Q: What does PBEsol give for Ca3SeTe2 (P-3m1)?
A: The hole conductivity effective mass (directional harmonic mean) is 0.330 m₀.

Q: What does PBE0 give for the point defect Sn_Pb in PbBiO₂F (P2₁/m) (site fraction 1/6)?
A: The theoretical largest gap near EF is 3.498 eV and the theoretical HOMO-LUMO energy gap ΔEHL is 3.498 eV.